Computed values

Task: estimate the DFT (PBEsol) result for Mn4V2GeSi (space group P4/mmm).
Answer: theoretical band gap 0.0 eV

Task: estimate the DFT (PBEsol) result for the Pt-Co-Ni-Al compound PtCoNi2Al4 (space group Amm2).
Answer: theoretical band gap 0.0 eV

Q: What does r2SCAN+D3(BJ) give for C8H10S4 (space group P21)?
A: The theoretical band gap is 2.1 eV.

Q: What does r2SCAN+D3(BJ) give for SnZrSe2Te2 (space group P-3m1) (+3% biaxial strain in the (0001) plane, other dimensions held)?
A: The theoretical band gap is 0.0 eV.

Q: What does optB86b-vdW give for PbAg4GeS6 (space group Cm) (at 8 GPa)?
A: The theoretical band gap is 0.0 eV.

Q: What does DFT (PBEsol) give for the Fe-Mn-Pd compound Fe2MnPd (space group Fm-3m) (at 20 GPa)?
A: The theoretical band gap is 0.0 eV.

Task: estimate the LC-ωPBE result for barium bismuth arsenide (Ba3Bi2As4) (space group C2/c) (on the lattice of Ba3Bi2P4) (remark: doubtful: the k-points may have missed a band edge, or a crossing of bands).
Answer: theoretical band gap 4.6 eV

Q: What does AM05 give for the Au-Ag-In compound AuAg4In (space group Cmmm)?
A: The theoretical band gap is 0.0 eV.